HSE gives Au on Si's site next to interstitial O in diamond cubic Si (Fd-3m) (net spin 0 μB at charge +1 and 1 μB at charge 0) (remark: such values missed their lab check) a lattice relaxation energy in charge state +1, starting from the relaxed structure of charge state 0 of 0.10 eV, a Huang–Rhys factor S for relaxation in charge state +1 from the geometry of charge state 0 of 5.1, a ħω_eff, charge state q = +1, along the +1/0 configuration coordinate of 19 meV, a lattice relaxation energy in charge state 0, starting from the relaxed structure of charge state +1 of 0.10 eV, a Huang–Rhys factor S for relaxation in charge state 0 from the geometry of charge state +1 of 5.2 and a ħω_eff, charge state q = 0, along the +1/0 configuration coordinate of 20 meV. B3LYP-D4/C-PCM predicts that the aqueous cleavage of the Si-O bond of Si(OH)F2-OH by HO2⁻ (keeping its O-O bond) (3 further explicit waters, etchant at 1 mol/L, associative path) (remark: this method missed its lab check) has a free-energy increase ΔG at 25 °C between the two states identified by ωB97M-V as setting the barrier of 76.6 kJ/mol. HSE predicts that a (V_N + 2H) defect near the interface of Al2O3 with the Al0.25Ga0.75N(0001) substrate (1.5 Å into the Al0.25Ga0.75N from interface 1, the Ga face, (0001), of Al0.25Ga0.75N against Al2O3) (remark: one site in one model) has a total spin magnetisation in charge state -3 of 0.00 μ_B. HSE predicts that Te on O's site in monoclinic ZrO2 (P21/c) (charge -1, spin 1/2, on the O site with 3 Zr at a mean 2.09 Å, about C1 symmetry) has a total oxygen spin population of 0.27 electrons, a total tellurium spin population of 0.01 electrons and a total zirconium spin population of 0.72 electrons. HSE06+D3(BJ) predicts that V_S + Cl near the interface of amorphous HfO2 on single-layer WS2 (1.5 Å into the monolayer WS2 from interface 1) (remark: one site in one model; not checked against measurements) has a passivation reaction energy (negative = exothermic) with Cl2 molecules as the reservoir, EF at mid-gap of monolayer WS2 of -2.64 eV and a passivation reaction energy (negative if exothermic) from HCl, releasing 1/2 H2 (Fermi level at mid-gap of monolayer WS2) of -1.66 eV. r2SCAN on HSE06 geometries gives Mg on Si's site next to Mg on Si's site in 4H-SiC (P63mc) (4H polytype, charge 0, spin 2, on the hexagonal site of Si and the quasi-cubic site of Si, about C1 symmetry, nucleus: C with 2 Si at 1.81 to 1.82 Å and 2 Mg at 2.06 to 2.09 Å, with the most spin) (remark: a state with opposed spins is lower; the ground state is unsure) an integrated spin magnetization in the atom's Voronoi volume of 0.664 electrons. rev-vdW-DF2//r2SCAN+rVV10 predicts that hydroxyl-terminated bixbyite Y2O3(111) (3.1 bridging OH nm⁻²) with an additional 2.1 HCl nm⁻² adsorbed (1.94 nm² cell) (remark: a rebuilt layer, which a real surface needn't reach) has a ΔV_vac relative to the unmodified surface, referenced to the bulk-like potential in the slab interior of 0.24 eV. HSE06 ΔSCF on r2SCAN geometries gives a metal with a share of the trapped electrons at an O vacancy holding one H (charge -1; with two electrons trapped on metals) in amorphous In-Ga-Zn oxide (In:Ga:Zn = 4:2:3) (remark: not checked against measurements; a learned potential made the glass; most sites may ionize in a larger cell; most sites are probably less stable than at charge +1) a 1σ spread of the Zn 2p core-level binding-energy shift over 5 sites where that atom is Zn of 0.24 eV. GGA-PBEsol predicts that the band of the O-H stretch of weakly hydrogen-bonded OH bonded to Si (the higher in wavenumber of 2 such; one mode per cell) at the reacting site after the step O-H* + BCl3 → O-BCl2* + HCl on α-cristobalite SiO2(101) slab bearing 4.9 single silanols (≡Si-OH) per square nanometer of surface (1.6 nm² cell) (remark: such values missed their lab check in r2SCAN+rVV10; the product may have lower forms) has a vibrational frequency in the harmonic approximation of 3595 cm-1. RPBE//r2SCAN+rVV10 predicts that the reaction Ca(CO)* + 2 F* → Ca vacancy + CaF2(CO)(g) at a top Ca atom (originally bonded to 7 F) on CaF2 (111) (1.52 nm² cell) (remark: not checked against measurements) has a desorption energy of the etching product of 4.50 eV. HSE gives Si on As's site next to a vacancy of As in zinc-blende GaAs (F-43m) (charge +1, spin 1/2, about Cs symmetry, nucleus: Si with 4 Ga at 2.35 to 2.42 Å, part of the defect, 6.15 Å from the atom with the most spin) (remark: this charge is never the stable one) an integrated spin magnetization in the atom's Voronoi volume of 0.002 electrons. r²SCAN gives O bound to the Ta vacancy in tantalum disilicide (TaSi2) (P6222) (O next to 3 Si) an O Bader charge of -1.73 e and an O Bader volume of 11.4 Å3.